First-principles data

NaCl (Fm-3m), in tension along [100], other stresses relaxed | DFT (r2SCAN) (remark: past the first instability in r2SCAN) | d(Na–Cl) of the most stretched bond at tensile strain ε = 14.4%: 3.201 Å | d(Na–Cl) of the most stretched bond at tensile strain ε = 15%: 3.218 Å | d(Na–Cl) of the most stretched bond at tensile strain ε = 15.6%: 3.236 Å | d(Na–Cl) of the most stretched bond at tensile strain ε = 16.2%: 3.253 Å | d(Na–Cl) of the most stretched bond at tensile strain ε = 17.5%: 3.288 Å | d(Na–Cl) of the most stretched bond at tensile strain ε = 20%: 3.358 Å